Calculated properties

formula	system	theory	remark	result
OH-terminated amorphous HfO$_2$ (6.7 OH nm⁻²)	reaction O-H* + B2H6 → O-B2H5* + H2, 1.19 nm² cell, gas at 10 Pa	transition-state theory on optB88-vdW//r2SCAN+rVV10	not checked against measurements; one patch of a glass that a learned potential made; other bonds change too	log10 of the desorption rate constant of the gaseous product in s⁻¹ at 250 °C 13.0
amorphous SiO2 with 4.1 OH per nm², carrying the product of O-H* + Ru(acac)2(CO)2 → O-Ru(acac)(CO)2* + Hacac	reaction Ru(acac)(CO)2* + H2 → RuH(CO)2* + Hacac, 1.45 nm² cell, gas at 10 Pa	transition-state theory on r2SCAN+rVV10	not checked against measurements; one patch of a glass that a learned potential made; the precursor's own reaction is doubtful; the slab has a lower form	log10 of the desorption rate constant of the gaseous product in s⁻¹ at 250 °C 4.1; base-10 logarithm of the reactive sticking coefficient, 250 °C -4.6